Simulation summary

Q: What does r2SCAN+SOC give for the P_{Ge} defect (next to 2 Ge and 2 Si) in Sn2SiGe3 [Pmm2] (1 in 12) (remark: doubtful: it includes the strain energy of another functional's geometry)?
A: The substitution energy is 0.52 eV.

Task: estimate the r²SCAN result for Ti substituting for Cr in HfCrRuAl [F-43m] (1 in 8).
Answer: substitution energy 0.61 eV

Q: What does PBEsol give for the Ni_{Au} defect (site 1 of 2) in VAu3 [I4/mmm] (1 in 24)?
A: The substitution energy is 0.22 eV.

Task: estimate the MACE-MPA-0 (machine-learned potential) result for the Sc_{In} defect in zinc-blende indium phosphide [F-43m] (1 in 16).
Answer: substitution energy -1.28 eV

Q: What does r2SCAN+D3(BJ) give for the Si_{N} defect (site 6 of 8) in YScN2 [Pmm2] (1 in 16) (remark: doubtful: it includes the strain energy of another functional's geometry)?
A: The substitution energy is 7.26 eV.

Q: What does PBEsol give for the Cd_{In} defect (site 3 of 3) in In6AlPSb6 [P1] (1 in 12)?
A: The substitution energy is 0.49 eV.

Q: What does MS1 give for Sb substituting for As (4-fold site) in YCuAs2 [C2/m] (1 in 16) (remark: doubtful: it includes the strain energy of another functional's geometry)?
A: The substitution energy is 0.80 eV.

Task: estimate the LDA result for Pb substituting for In in Mg2RuIn [P63/mmc] (1 in 8) (remark: doubtful: it includes the strain energy of another functional's geometry).
Answer: substitution energy 0.41 eV

Task: estimate the PBEsol result for P substituting for As in Ba2Pt6GeAs [R-3m] (1 in 4).
Answer: substitution energy -0.97 eV

Q: What does LDA give for Y substituting for La in LaPd7 [Fm-3m] (1 in 4) (remark: doubtful: it includes the strain energy of another functional's geometry)?
A: The substitution energy is -0.42 eV.

Task: estimate the PET-OMat-S (machine-learned potential) result for the Y_{Sc} defect (12-fold site) in Sc6Sn2Si [P31m] (1 in 18).
Answer: substitution energy 0.31 eV

Q: What does r²SCAN give for the Cu_{Mg} defect (14-fold site) in Mg2Au4AgZn [P4/mmm] (1 in 8)?
A: The substitution energy is 1.46 eV.

Q: What does PBEsol give for Al substituting for Zn in Cu4Zn3 [R-3] (1 in 12)?
A: The substitution energy is -0.41 eV.

Q: What does LDA give for the Nb_{W} defect (next to 8 W) in Ta4W5 [I4/mmm] (1 in 15) (remark: doubtful: it includes the strain energy of another functional's geometry)?
A: The substitution energy is 0.10 eV.

Task: estimate the r²SCAN result for Sb substituting for Sn (11-fold site) in SrSn4 [C2/c] (1 in 24).
Answer: substitution energy -0.14 eV

Q: What does PBEsol give for the S_{O} defect (site 1 of 3) in Sr2Zr3O8 [C2/m] (1 in 16)?
A: The substitution energy is 2.84 eV.

Task: estimate the r²SCAN result for the Li_{Mg} defect in MgZn4S4Se [Imm2] (1 in 5).
Answer: substitution energy 1.89 eV

Task: estimate the HSE06 result for the La_{Sc} defect (site 3 of 3) in monoclinic scandium oxide (1 in 12).
Answer: substitution energy 1.89 eV

Q: What does HSE06 give for the Br_{F} defect (site 3 of 6) in a sheet of Nb2AgF12 (1 in 24) (remark: doubtful: it includes the strain energy of another functional's geometry)?
A: The substitution energy is 0.81 eV.

Task: estimate the PET-MAD-S 1.6 (machine-learned potential) result for the In_{Al} defect in Sc3CoAl3Sn2 [P31m] (1 in 9).
Answer: substitution energy 0.55 eV

Task: estimate the r²SCAN result for the Ti_{W} defect in SrWO4 (strontium tungstate) [C2/c] (1 in 4) (remark: doubtful: two programs disagree under PBEsol).
Answer: substitution energy 3.05 eV

Q: What does PBEsol give for the Bi_{Ti} defect (6-fold site) in Ti3AlN2 MAX phase (1 in 24)?
A: The substitution energy is 10.00 eV.

Task: estimate the PET-MAD-S 1.6 (machine-learned potential) result for the Ca_{Sr} defect (site 2 of 2) in Sr3TaAl2O9 [P-3m1] (1 in 9).
Answer: substitution energy 0.25 eV

Q: What does MACE-MPA-0 (machine-learned potential) give for Pd substituting for Si (site 3 of 3) in 6H-SiC [P63mc] (1 in 24)?
A: The substitution energy is 3.96 eV.

Q: What does TM give for the Zn_{Ag} defect (site 1 of 2) in Ag3Sn [I4/mmm] (1 in 24) (remark: doubtful: it includes the strain energy of another functional's geometry)?
A: The substitution energy is 0.30 eV.

Q: What does r²SCAN give for Tl substituting for In in ZnIn2 [Fm-3m] (1 in 16)?
A: The substitution energy is 0.33 eV.

Task: estimate the PET-OMat-S (machine-learned potential) result for the Mn_{Nb} defect in NbS (niobium monosulfide) [P-3m1] (1 in 18).
Answer: substitution energy 0.76 eV

Task: estimate the PET-OMat-S (machine-learned potential) result for the Se_{Cl} defect in LiAgCl2 [I-42d] (1 in 16).
Answer: substitution energy 2.37 eV

Q: What does AM05 give for Hf substituting for Sb in Rb3SbF6 [R3] (1 in 4) (remark: doubtful: it includes the strain energy of another functional's geometry)?
A: The substitution energy is -4.76 eV.

Task: estimate the LDA result for Ge substituting for Pt (next to 10 Pt and 2 V) in VPt8 [I4/mmm] (1 in 24) (remark: doubtful: it includes the strain energy of another functional's geometry).
Answer: substitution energy -0.23 eV

Task: estimate the r2SCAN+rVV10 result for the Co_{Cu} defect in LuCuAs2 [P4/nmm] (1 in 8) (remark: doubtful: it includes the strain energy of another functional's geometry).
Answer: substitution energy 0.38 eV

Q: What does r2SCAN+SOC give for the Ge_{In} defect (site 2 of 2) in La9In3O2 [P-3m1] (1 in 6) (remark: doubtful: it includes the strain energy of another functional's geometry)?
A: The substitution energy is 0.12 eV.